Calculated properties

MACE-MPA-0 (machine-learned potential) run on As2CoLaNi [P4/nmm, no. 129] finished: formation energy = -0.83 eV per atom
LDA run on Au3BiSe4 [I-42m, no. 121] finished: formation energy = 0.06 eV per atom
SCAN+rVV10 run on GePtW [Pnma, no. 62] (remark: doubtful: it includes the strain energy of another functional's geometry) finished: formation energy = 0.00 eV per atom
r2SCAN run on AuF6KNaRb [F-43m, no. 216] finished: formation energy = -2.24 eV per atom
MACE-MPA-0 (machine-learned potential) run on O10P3Sn2 [Cm, no. 8] (remark: doubtful: it relaxed to a cell whose proportions differ from the given one's by over 8%) finished: formation energy = -2.07 eV per atom
PBEsol run on ordered Cs2SeTe0.5S1.5 [Cc, no. 9], P1-type order, 62% pairs of dissimilar atoms (remark: doubtful: a label or description may not fit the structure that was computed) finished: formation energy = -0.82 eV per atom
RPA@r²SCAN run on CdP2Si [P-4m2, no. 115] finished: formation energy = -0.17 eV per atom [experiment: CdP2Si (I-42d): formation enthalpy = -108.8 kJ/mol]
SCAN run on TiAlN2 [R-3m] (remark: doubtful: it includes the strain energy of another functional's geometry) finished: formation energy = -1.63 eV per atom
vdW-DF run on ordered Sc0.6Ga0.4N [I-4m2, no. 119] (remark: doubtful: it includes the strain energy of another functional's geometry) finished: formation energy = -1.34 eV per atom
PBEsol run on AuPd2Sr4 [R-3m, no. 166] finished: formation energy = -0.48 eV per atom
r²SCAN+D3(BJ) run on CsRb2Au3Sb2 [R-3m] finished: formation energy = -0.55 eV per atom
LDA run on NbSSe7W3 [P3m1, no. 156] (remark: doubtful: it includes the strain energy of another functional's geometry) finished: formation energy = -0.67 eV per atom
rSCAN run on TlPbSbBr6 [P312] finished: formation energy = -0.99 eV per atom
MACE-MPA-0 (machine-learned potential) run on AgAl2Co4Ni [Cmmm, no. 65] finished: formation energy = -0.07 eV per atom
r2SCAN run on Cd3Nb4 [I4/mmm, no. 139] finished: formation energy = 0.22 eV per atom
r2SCAN run on Al3As4PSb2 [Imm2, no. 44] finished: formation energy = -0.11 eV per atom
PBEsol run on As3Be2NSi2 [C2, no. 5] finished: formation energy = -0.33 eV per atom
MACE-MPA-0 (machine-learned potential) run on BaO9Si4 [C2, no. 5] finished: formation energy = -2.95 eV per atom
TM run on AlO6TaTi [P42nm, no. 102] (remark: doubtful: it includes the strain energy of another functional's geometry) finished: formation energy = -3.03 eV per atom
MACE-MPA-0+D3(BJ) (machine-learned potential) run on ordered In0.75Al0.25As0.5Sb0.5 [P-4m2, no. 115] finished: formation energy = -0.13 eV per atom
vdW-DF run on PdPt2Ta [Pmmn, no. 59] finished: formation energy = -0.65 eV per atom
PET-OMat-S (machine-learned potential) run on In3La2Zn5 [P-4m2, no. 115] finished: formation energy = -0.35 eV per atom
PET-MAD-S 1.6 (machine-learned potential) run on TiCuGa2 [Cmcm] finished: formation energy = -0.29 eV per atom
PBEsol run on Ba2AgHg4Sb3 [P-4m2] finished: formation energy = -0.41 eV per atom
rVV10 run on NbWMoTe6 [Cm] finished: formation energy = -0.17 eV per atom
SevenNet-0 (machine-learned potential) run on GeMn8 [I4/mmm, no. 139] finished: formation energy = -0.01 eV per atom
PBEsol run on La4OSn2 [I4/mmm, no. 139] finished: formation energy = -1.36 eV per atom
LDA run on Na2Cd2PSb [R3m] (remark: doubtful: it includes the strain energy of another functional's geometry) finished: formation energy = -0.27 eV per atom
r²SCAN+SOC run on AuPd2Te6 [P-31m, no. 162], P-31m-type order, 33% pairs of dissimilar atoms (remark: doubtful: it includes the strain energy of another functional's geometry) finished: formation energy = -0.23 eV per atom
r2SCAN run on ordered Cd0.5Zn0.5Se0.25Te0.75 [Fmm2, no. 42] finished: formation energy = -0.60 eV per atom
HSE06 run on YPdSb2 [P4/nmm] finished: formation energy = -0.98 eV per atom
TM run on Mg3Se4Te2Zn3 [P3m1, no. 156] (remark: doubtful: it includes the strain energy of another functional's geometry) finished: formation energy = -0.81 eV per atom